Simulation summary

Within ωB97M-V//ωB97X-D3(BJ), the gas-phase dissociative electron attachment e⁻ + GaBr3(OMe2) → GaBr2(OMe2) + Br⁻ (remark: not checked against measurements) is found to have a thermodynamic threshold energy at 0 K of 0.46 eV.

Within B2GP-PLYP-D3(BJ)//ωB97X-D3(BJ), the gas-phase dissociative ionization e⁻ + HfF3(NH2) → HfF3 + NH2⁺ + 2 e⁻ (remark: not checked against measurements) is found to have a thermodynamic threshold energy at 0 K of 15.71 eV.